Calculated properties

formula, space group, system, functional, calculated electronic band gap [eV]
cubic barium nickel antimonide BaNiSb(0 0 1), "P2_13, No. 198", 13.6 Å film, HISS, 0.00